We ran transition-state theory on ωB97M-V//r2SCAN+rVV10 on benzenethiol adsorbed on methylated amorphous SiO2 with 2.8 Si-CH3/nm² and 1.4 OH/nm² (model of SiOCH) (lateral cell area 1.45 nm², under 10 Pa of gas) (remark: not checked against measurements; one patch of a glass that a learned potential made; the slab may have a lower form) and found that its log10(equilibrium coverage) of the molecularly adsorbed species at 250 °C, as a fraction of sites and with reactions neglected is -5.3.